Calculated properties

| Crystal | System | Theory | Remark | Result |
|---|---|---|---|---|
| Si-O bond cleavage in Si(OH)F₂-OH by H₃PO₄ in aqueous solution | associative attack at 1 molar etchant, with 3 more water molecules included explicitly | LC-ωPBE-D3(BJ)/SMD//B3LYP-D4 | this method missed its lab check | G(reactant complex) − G(separated reactants) at 25 °C 19.7 kJ/mol; Gibbs free energy of the first transition state (Si-O bond formation) relative to the separated reactants at 25 °C 38.4 kJ/mol; G_rel of the 1st intermediate (adduct, T = 25 °C, referenced to separated reactants) 19.9 kJ/mol; relative Gibbs energy of the adduct INT2 (25 °C, separated reactants as zero) 28.8 kJ/mol; ΔG(INT3, adduct) vs. separated reactants at 25 °C 30.1 kJ/mol; free energy at 25 °C of the third activated complex (cleavage of the Si-O bond) with the separated reactants taken as zero 36.5 kJ/mol |
| the aqueous cleavage of the Si-N bond of Si(NH2)3-NHSiH3 (a cluster model of silicon nitride) by water (helped by NH3) | 3 further explicit waters, etchant at 1 mol/L, associative path | PBE0-D3(BJ)/SMD//B3LYP-D4 | this method missed its lab check | G(reactant complex) − G(separated reactants) at 25 °C 10.4 kJ/mol; Gibbs free energy of the intermediate (adduct) relative to the separated reactants at 25 °C 57.1 kJ/mol; ΔG‡ of the second TS (Si–N scission with H transfer, 25 °C) measured from the separated reactants 55.2 kJ/mol; Gibbs free energy of the product complex relative to the separated reactants at 25 °C -32.0 kJ/mol |